InAl2As3 [No. 44], -1% uniaxial strain along [001]
functional: DFT (PBEsol)
remark: doubtful
static k value: 13

LiHfIrSi [F-43m]
functional: DFT (PBEsol)
static k value: 26

Tl3AsS3 [R3m]
functional: DFT (PBEsol)
remark: doubtful
static k value: 26

Ca2ZnSO6 [No. 148]
functional: DFT (PBEsol)
static k value: 20

rutile SnO2
functional: DFT (PBEsol)
remark: doubtful
static k value: 12
expt.: static permittivity 9 (ceramic)

AlPS2Se2 [P1]
functional: r2SCAN meta-GGA
static k value: 8

Mg2GeTe4 [I-42m]
functional: DFT (PBEsol)
remark: doubtful
static k value: 10

K2TaNbO6 [No. 8], +2% uniaxial strain along [001]
functional: r2SCAN meta-GGA
static k value: 71
expt.: KTa0.50Nb0.50O3 (alloy): static permittivity 290 (at 12.5 GHz, 350 nm film on R-plane sapphire, resonant cavity)